Si(110) with a monolayer of H (one on each outermost Si atom), etch step (*Si)(*SiH)SiF2 + F2(g) → (*Si)SiF3 + *SiHF (F2 breaking the Si-Si chain bond; once the site has reacted with 1 HF), lateral cell size: 1.25 nm² | r2SCAN+rVV10 (remark: the molecule's second half may instead land elsewhere or escape) | Δμ⊥ per cell (initial surface → adsorbed products, outward positive) -0.08 e Å